Computed values

* gas-phase reaction SiCl3OCH(CH2N(CH3)2)(CH3) → CH3N(CH3)CH2C(CH3)O + SiHCl3: transition-state theory on ωB97M-V//PBE0-D3(BJ) with Lindemann falloff (remark: this method missed its lab check on main-group rates) log10 of the rate constant in s⁻¹ (300 °C, in 100 Pa of N2) -10.4
* MoF6 on fluorinated r-TiO2(110) with terminal and bridging F densities of 5.2 and 5.2 nm⁻², adsorbed as the whole molecule, 0.87 per square nanometre: RPBE-D3//r²SCAN+rVV10 (remark: not checked against measurements; depends on the slab's thickness; the surface is metastable, as it has a lower form) adsorption energy (negative if bound) -0.28 eV
* cubic Mo3Si in Pm-3n, No. 223, F at an interstitial site (F_i): PBEsol (remark: not checked against measurements) formation energy relative to that of F's most stable site (extreme Mo-rich limit, where a native defect costs no energy) 1.55 eV, formation energy relative to that of F's most stable site (extreme Si-rich limit, where a native defect costs no energy) 1.65 eV, formation energy relative to that of F's most stable site (chemical potentials midway between their two extremes) 1.18 eV
* hexagonal RhB: r²SCAN + Boltzmann transport (remark: this method missed its lab check) phonon-limited resistivity at 673 K (along a) 22.6 μΩ cm, phonon-limited resistivity at 673 K (along c) 14.4 μΩ cm, phonon-limited resistivity at 673 K (averaged over directions) 19.0 μΩ cm
* polar Pca2₁ phase of ZrO2 with 6.25 cat.% Al and compensating vacancies on 1.56% of O sites, (001) film, εxx = εyy = +1%, single SQS cell (Zr30Al2O63): r²SCAN+rVV10 effective coordination number of Al 4.9, mean bond length of Al 1.893 Å, effective coordination number of Zr 6.4, mean bond length of Zr 2.141 Å, effective coordination number of O 3.2, mean bond length of O 2.121 Å
* the reaction CH3C(O)CHC(CH2)O* → CH3CCHC(CH2)O* + O* on Si-terminated NiSi2(111): harmonic transition-state theory on optB88-vdW//rev-vdW-DF2 (remark: the same calculation in rev-vdW-DF2 missed its lab check on barriers) log10 of the forward rate constant in s⁻¹ (200 °C) 2.3, log10 of the forward rate constant in s⁻¹ (300 °C) 3.9, log10 of the forward rate constant in s⁻¹ (400 °C) 5.1, log10 of the backward rate constant in s⁻¹ (300 °C, per site at unit coverages) 3.8
* the aqueous cleavage of the Si-Si bond of SiH(OH)-SiH2 in the ring SiH(OH)(SiH2)3 (a cluster model of amorphous silicon) by OH⁻, 3 further explicit waters, etchant at 1 mol/L, associative path: ωB97M-V/SMD//B3LYP-D4 (remark: this method missed its lab check) electronic energy of the product complex relative to the separated reactants -214.2 kJ/mol
* bilayer of GaSe-type In2SSe (S-In-In-Se from the bottom) on InSe sliding from AbbA BccB to AbbA CaaC stacking, stacking written from the bottom layer up, anion sites capitalized, lattice mismatch fully accommodated by strain: LDA (remark: not checked against measurements) peak interlayer shear stress (out of AbbA BccB stacking) 391 MPa
* amorphous In-Ga-Zn oxide (In:Ga:Zn = 1:1:4), O atom (bonded to 1 In, 1 Ga and 2 Zn; to 1 Ga and 3 Zn without the defect; 2.83 Å from the defect) at an O vacancy (charge 0; the missing O was bonded to 2 Ga and 1 Zn; nearest metals Ga at 1.4 Å, Ga at 1.6 Å, Zn at 1.7 Å, Ga at 3.1 Å and Ga at 3.5 Å): HSE06 on r²SCAN geometries (remark: such values missed their lab check; a learned potential made the glass) quadrupole coupling C_Q of ¹⁷O 3.40 MHz
* the reaction Ru(chd)(CO)3* + O* → Ru(cyclo[CH2CHCHCHCHCH])(CO)3* + OH* on Ru(0001) precovered with 5.0 O per nm², 1.59 nm² cell, chd: 1,3-cyclohexadiene: harmonic transition-state theory on RPBE//rev-vdW-DF2 (remark: may be too fast, as any rise to the separated fragments isn't counted) log10 of the forward rate constant in s⁻¹ (200 °C, per site at unit coverages) 1.6, log10 of the forward rate constant in s⁻¹ (300 °C, per site at unit coverages) 3.8, log10 of the forward rate constant in s⁻¹ (400 °C, per site at unit coverages) 5.4
* dissociative electron ionisation of isolated V(O)H3 to V(O)H2⁺ + H + 2e⁻ (cation rearranged): B2GP-PLYP-D3(BJ)//ωB97X-D3(BJ) (remark: not checked against measurements) thermochemical threshold energy at 0 K 9.68 eV
* crystalline Si3Ge (P-4m2) with 2.5×10²⁰ cm⁻³ of Sb impurities at 2.08% Ge-site occupancy, ordered alloy, periodically repeated neutral dopants, lattice constants fixed at the undoped r2SCAN values, no SOC: TASK on r²SCAN geometries (remark: not checked against measurements) shift of the valence band edge on doping (aligned at the host's cores) -0.014 eV, spectral weight kept by the valence band edge 99 %, share of the valence band edge on Sb 0.7 %, shift of the conduction band edge on doping (aligned at the host's cores) -0.064 eV, spectral weight kept by the conduction band edge 98 %, share of the conduction band edge on Sb 2.6 %
* transition state of the gas-phase reaction HfCpCl3 + HOSiH2OSiH2OH → Hf(OSiH2OSiH2OH)Cl3 + CpH, singlet path, step 2 of 2; path: direct proton transfer from the second OH; second reactant: a molecular model of a pair of neighbouring silanols; surface modeled: silica: ωB97X-D3(BJ) Hf-C distance (bond that the reaction breaks) 2.83 Å, Hf-C Mayer bond order (bond that the reaction breaks) 0.39, H-O distance (shorter bond that the reaction breaks) 1.23 Å, H-O Mayer bond order (shorter bond that the reaction breaks) 0.42, H-O distance (longer bond that the reaction breaks) 2.66 Å, H-O Mayer bond order (longer bond that the reaction breaks) 0.00
* amorphous mixed oxide of indium, gallium and zinc in the atomic proportions 2:1:1, O atom (bonded to 2 In, 1 Ga and 1 Zn; 2.87 Å from the defect) at an O vacancy (charge +2; the missing O was bonded to 2 In and 2 Zn; nearest metals Zn at 2.2 Å, Zn at 2.4 Å, In at 2.5 Å, In at 2.7 Å and Ga at 2.9 Å): r²SCAN (remark: not checked against measurements; a learned potential made the glass; includes a lasting rearrangement of the glass; without the cell's charged background, about 0.2 eV higher per unit of positive charge; with the core hole its sign may differ) initial-state O 1s binding-energy shift (relative to its element's mean in the defect-free film) 0.25 eV, initial-state O 1s binding-energy shift (relative to the same atom without the defect) 0.28 eV
* a-Al2O3 with a surface OH coverage of 7.2 per nm², (3-aminopropyl)triethoxysilane adsorbed, cell footprint 1.11 nm²: r²SCAN+rVV10 (remark: crowded by its periodic images; one patch of a glass that a learned potential made; the slab has a lower form) shortest distance from the molecule's N to the surface's Al 2.04 Å, shortest distance from the molecule's O to the surface's H 1.94 Å, net Bader charge of the adsorbed molecule 0.02 e
* 2-atom copper cluster supported on α-cristobalite SiO2(101) with Si-H groups at a coverage of 4.9 nm⁻², unreacted with the surface: r²SCAN+rVV10 (remark: this method missed its lab check) energy of the heaped or upright form less the flat-lying form 0.24 eV
* monoclinic HfO2, O vacancy complexed with In substituting for Hf (V_O–In_Hf), on O bonded to 3 Hf at 2.08 Å on average, magnetization 0 μB per cell at charge +1 and 1 μB per cell at charge 0: HISS (remark: one charge is never the lowest (negative U); the host also self-traps holes; such values missed their lab check) vertical emission energy if radiative (hole capture at charge 0) 2.94 eV, vertical photoionization energy (hole release from charge +1) 5.93 eV
* dissociation of adsorbed CH2CH into adsorbed CH2C and H on the Al/Co-terminated CoAl(110) surface: harmonic transition-state theory on RPBE//rev-vdW-DF2 log10 of the forward rate constant in s⁻¹ (200 °C) 9.7, log10 of the forward rate constant in s⁻¹ (300 °C) 10.3, log10 of the forward rate constant in s⁻¹ (400 °C) 10.8, log10 of the backward rate constant in s⁻¹ (300 °C, per site at unit coverages) 4.8
* Si on N's site in free-standing monolayer h-BN: r²SCAN+rVV10 (remark: depends on the cell's size; a lower bound, as the guest's own compounds aren't counted; not checked against measurements) formation energy when neutral (B-rich, with Si from diamond-structure Si) 5.11 eV, formation energy when neutral (N-rich, with Si from diamond-structure Si) 7.80 eV
* pair of neutral Be and Pt atoms in vacuum, lab energies for Be on stationary Pt, classical scattering off the repulsive wall of the lowest electronic state found: scalar-relativistic r²SCAN (remark: not checked against measurements) nuclear stopping cross section (at 105 eV) 21.2 eV Å², nuclear stopping cross section (at 314 eV) 36.3 eV Å², nuclear stopping cross section (at 1046 eV) 56.9 eV Å², nuclear stopping cross section (at 3139 eV) 75.7 eV Å²
* free-standing HfO2 slab (parent phase: monoclinic P21/c, orientation: (-111), cation layers: 6), bare, doped with 1 Y for Hf and 1 interstitial H per 44 Å² cell, dopants in the second cation layer: r²SCAN on r²SCAN+rVV10 geometries (remark: not checked against measurements) solution energy (taking up bixbyite Y2O3 and H2O and giving off monoclinic HfO2) 0.248 eV per Y, change on doping in the vacuum-level step (face near the dopants minus far face) 0.06 eV
* ion-pair production in the gas phase (e + (CH2SiH3)2 → SiH3CH2CH2⁺ + SiH3⁻ + e), parent molecule: 1,4-disilabutane: PBE0-D3(BJ)//ωB97X-D3(BJ) (remark: not checked against measurements) thermochemical threshold energy at 0 K 9.14 eV
* AlAs, C substituting for Al (C_Al), chemical potentials referenced to the elemental phases: HSE06 (remark: not checked against measurements) formation energy with Fermi level in mid gap 5.51 eV, most stable charge with Fermi level in mid gap 1 e, formation energy with Fermi level at valence band top (charge +1) 4.46 eV, formation energy with Fermi level at valence band top (charge 0) 5.81 eV, formation energy with Fermi level at valence band top (charge -1) 7.58 eV
* gaseous SbH2(OMe), name: dihydrido(methoxo)antimony: ωB97M-V without VV10//ωB97X-D3(BJ) dipole moment 1.15 D
* gaseous TiCl3(NH2), name: amidotrichlorotitanium: ωB97X-D3(BJ) largest Cl-Ti-N angle 109 degrees
* the aqueous cleavage of the Si-O bond of SiH2(SiH3)-OH (a cluster model of silicon) by HF with H3O⁺, 3 further explicit waters, etchant at 1 mol/L, its parts already together, associative path: ωB97M-V/SMD//B3LYP-D4 (remark: this method missed its lab check; no saddle was found, so a constrained structure stands in for it) electronic energy of the second transition state relative to the separated reactants (Si-O breaks) -43.3 kJ/mol
* outward diffusion of H at the Ni/Si-terminated NiSi(111) surface, axes b < a < c, the most weakly bound atom of an adsorbed layer of 10.4 H atoms/nm² (8 per cell), with the others left on the surface, from its most stable site up to 2.15 Å deep to that on the surface: BEEF-vdW on rescaled rev-vdW-DF2 geometries (remark: not checked against measurements) overall barrier (without zero-point energy) 0.12 eV
* bixbyite In2O3 in Ia-3, Al on In's site next to C on O's site, charge +4, C1 symmetry, local vibrational mode: the 3rd highest of 7 found about its light atoms: r²SCAN (remark: further local modes may be missing) share of the mode's kinetic energy (on an O 1.28 Å from the defect's C, the higher in share of 2 such) 0.31, share of the mode's kinetic energy (on an O 1.28 Å from the defect's C, the lower in share of 2 such) 0.29, share of the mode's kinetic energy (on the defect's C) 0.20, share of the mode's kinetic energy (on the defect's Al) 0.14, share of the mode's kinetic energy (on an O 1.75 Å from the defect's Al) 0.05
* gas-phase dissociative ionization e⁻ + Ru(allyl)Br → Ru(allyl)⁺ + Br + 2 e⁻: r²SCAN-D4//ωB97X-D3(BJ) (remark: not checked against measurements) thermochemical threshold energy at 0 K 10.37 eV
* the transition state in the aqueous cleavage of the Si-C bond of Si(OSiH3)3-CH3 (a cluster model of a low-k organosilicate) by HF, 3 further explicit waters, etchant at 1 mol/L, direct path with no adduct; at this point: Si-F forms, Si-C breaks and 4 H transfers: B3LYP-D4/C-PCM Si-C distance (bond to the leaving group) 2.044 Å, magnitude of the imaginary frequency 1233 cm-1, Si-F distance (forming bond) 1.739 Å, angle between the forming bond and the bond to the leaving group 83 degrees
* aqueous [TeF2(OH)2] complex, disphenoidal geometry, multiplicity 1: ωB97M-V/SMD//B3LYP-D4 with no outer waters lowest Wiberg bond order from Te to F 0.45, highest Wiberg bond order from Te to F 0.47, Wiberg bond order from Te to hydroxide 0.78
* Al in place of Hf at the 180° domain wall on (010) in polar orthorhombic (Pca21) Hf0.5Zr0.5O2, with the tetragonal pattern reversed and the polar layers in register, which is locally Pbca, cations ordered in planes that alternate along c, charge -1, defect at (0, 0, 0) of the non-polar parent's cell, one defect per 53 Å² of wall: LDA on r²SCAN+rVV10 geometries (remark: not checked against measurements; uncorrected for its images' field, which can attract the wall) binding energy to the wall (positive if they attract) 0.011 eV, size of its energy difference between the two domains 0.003 eV